First-principles data

When monoclinic CrZn4Ir4 in Cm, monoclinic is calculated with r2SCAN meta-GGA (remark: doubtful: the cell and its end members may not have kept one structure), the ΔE_mix vs. I4/mmm CrIr8 and I4/mmm CrZn8 is -112.9 meV per atom.